Simulation summary

When a surface Ge atom (bonded to O and 2 Ge, and to C of the adsorbate; 1.5 Å below the adsorbate-free surface's top heavy atom) beside reacted C2H4 (inserted into a surface Ge-Ge bond) on Ge(100)-2×1 surface saturated with H–Ge–Ge–OH dimers, all oriented the same way within a row (coverage 0.78 per nm²) is calculated with PBEsol ΔSCF on r2SCAN+rVV10 geometries (remark: a 3p hole stands in for the 3d one; other products may be lower), the binding energy Eb of the germanium 3d5/2 level with respect to the vacuum level of the surface without adsorbates (calibrated to one measured line) is 34.46 eV and the EB(Ge 3d5/2) − EB(substrate Ge 3d5/2) is 0.59 eV.